Computed values

Li2MnTiO4 in I-4m2 | r2SCAN+U | ab-plane hole mass 5.3 m0 | effective mass of holes in the c direction 13 m0